Calculated properties

compound & symmetry & functional & E_f [eV atom⁻¹] \\
\hline
Ga2RhHf6 & #189 & r²SCAN & -0.50 \\
SnNb3Ti4 & #123 & r²SCAN & -0.13 \\
Rh2NiCs2Se4 & #69 & r2SCAN+rVV10 & -0.74 \\
Rb2K3NaI6 & C2/m & r2SCAN+rVV10 & -1.65 \\
CuTeF6 & #9 & r2SCAN+U & -2.04 \\
C4H12Cu2F4N2O4 & C2/c & r2SCAN+rVV10 & -0.86 \\
CrCeP2N6 & #15 & r²SCAN & -0.89 \\
Ir2La2Ca3 & #12 & r²SCAN & -0.49 \\
Ga2MnAsO8 & #65 & r2SCAN+U & -1.69 \\
SrPtP2O8 & #12 & r²SCAN & -2.21 \\
CuNi4Y2P3 & #115 & r²SCAN & -0.95 \\
Ba2BiHfO6 & I4/m & r²SCAN & -2.76 \\
AuPtY4Se2 & #10 & r2SCAN+rVV10 & -1.54 \\
Cu3Li4RbF12 & #204 & r²SCAN & -2.45 \\
GaZnLa3Se7 & #173 & r2SCAN+rVV10 & -1.77 \\
Heusler Ni2LiGe & - & r²SCAN & -0.32 \\
PbBi2Se2S2 & R-3m & r2SCAN+rVV10 & -0.51 \\
Bi2GaLa & #11 & r2SCAN+rVV10 & -0.56 \\
SnTi4SiC2 & #187 & r²SCAN & -0.82 \\
Al2PdIr2MnTi2 & #115 & r²SCAN & -0.87 \\
RbLiTl2Cl8 & R32 & r2SCAN+rVV10 & -1.32 \\
K3AgMn2Cl8 & P-3m1 & r2SCAN+U+rVV10 & -1.69 \\
Pt5NiFe4 & #123 & r²SCAN & -0.30 \\
AlRbFr2Cl6 & #225 & r2SCAN+rVV10 & -2.18 \\